Computed values

| Formula | Space group | Case | Functional | Remark | E<sub>CBM</sub> − E<sub>SS</sub> (lowest unoccupied surface state) [eV] | Mean in-plane tensile surface stress [N/m] |
|---|---|---|---|---|---|---|
| Cs<sub>2</sub>Fe(SO<sub>4</sub>)<sub>2</sub>·6H<sub>2</sub>O(10-2) surface | P2<sub>1</sub>/c | top layer half a plane of H, then half a plane of H and H | r2SCAN+U | - | 0.27 | 0.4 |
| InAl<sub>4</sub>Sb<sub>5</sub>(110) surface | Imm2 | top layer half a plane of In, then Sb | r2SCAN+rVV10 | - | 0.75 | 1.4 |
| pyrite-type zinc disulfide(110) surface | - | top layer S, then Zn<sub>2</sub>S<sub>2</sub> | r2SCAN | - | 0.21 | 1.3 |
| Ba<sub>3</sub>ZnO<sub>4</sub>(10-11) surface | R-3c | top layer half a plane of BaZnO, then Ba | r2SCAN | - | 0.14 | 0.3 |
| BaIn<sub>2</sub>P<sub>2</sub>(0001) surface | P6<sub>3</sub>/mmc | top layer half a plane of Ba, then P | r2SCAN+rVV10 | The ionisation energy lies outside the usual range, so it may be wrong | 0.78 | 0.7 |
| Sr<sub>2</sub>CaSnTe<sub>4</sub>(001) surface | P2/m | top layer half a plane of SrSn, then 2 Te | r2SCAN+rVV10 | - | 0.13 | 0.0 |
| phospham(100) surface | P2<sub>1</sub>2<sub>1</sub>2<sub>1</sub> | top layer H (out of NH), then N, N (out of NH) and P | r2SCAN | - | 2.56 | -0.2 |
| calcium ferrite-type MgAl2O4 | Pnma | (100) surface, ending in O over Al | r2SCAN | - | 1.74 | 0.4 |
| AuScO<sub>2</sub>(01-15) surface | R-3m | top layer half a plane of Au, then O | r2SCAN | - | 1.13 | -0.1 |
| SiAsSe3 | R-3 | (01-18) surface, ending in Se over Se, As (out of SiAs), Si (out of SiAs), Se, Se and Se | r2SCAN+rVV10 | - | 0.11 | 0.1 |
| crednerite CuMnO<sub>2</sub>(31-1) surface | - | top layer CuMnO<sub>2</sub>, then CuMnO<sub>2</sub> | r2SCAN+U | - | 0.37 | -0.1 |
| CsBi<sub>2</sub>Br<sub>7</sub>(011) surface | P-1 | top layer 2 Br, then CsBr | r2SCAN+rVV10 | - | 0.13 | 0.0 |
| SrLa<sub>2</sub>Ta<sub>2</sub>N<sub>6</sub>(001) surface | I4/mmm | top layer half a plane of Sr, then 2 N | r2SCAN | The ionisation energy lies outside the usual range, so it may be wrong | 0.23 | -0.3 |
| Ag<sub>2</sub>Cu<sub>2</sub>TeO<sub>6</sub>(010) surface | C2/m | top layer AgCuO<sub>2</sub>, then TeO<sub>2</sub> | r2SCAN | - | 0.63 | -0.2 |
| Ba6Bi2Te3O18 | Immm | (011) surface, ending in Ba over O and 2 O | r2SCAN | - | 0.21 | 1.1 |
| liebenbergite (nickel orthosilicate) | - | (100) face, top layer Ni, then 2 O | r2SCAN+U | - | 1.31 | -1.4 |
| Sr3Al2N4 | Pnna | (010) surface, ending in half a plane of SrAl over N | r2SCAN | - | 1.77 | 0.9 |
| SrCo(CO<sub>3</sub>)<sub>2</sub>(10-2) surface | P-1 | top layer O, then O and SrCoC<sub>2</sub>O<sub>2</sub> | r2SCAN+U | - | 0.13 | 1.4 |
| ScCrF<sub>6</sub>(100) surface | Fm-3m | top layer F, then ScCrF<sub>4</sub> | r2SCAN+U | - | 0.89 | -0.1 |
| Sr3TiO5 | I4/mcm | (111) surface, ending in half a plane of Sr2Ti2 over SrO3 | r2SCAN | - | 2.25 | 0.1 |
| indium vanadate-V(010) surface | - | top layer 2 O, then V | r2SCAN | - | 0.14 | 1.7 |
| Cu<sub>2</sub>TeS<sub>3</sub>(010) surface | Cc | top layer CuS, then S | r2SCAN | - | 0.49 | 1.2 |
| Ga<sub>2</sub>TeSe<sub>4</sub>(110) surface | I4/m | top layer half a plane of Te, then Se | r2SCAN+rVV10 | - | 0.15 | 0.0 |
| tellurite (tellurium dioxide) | - | (010) face, top layer O, then Te, O and O | r2SCAN+rVV10 | - | 0.16 | -0.1 |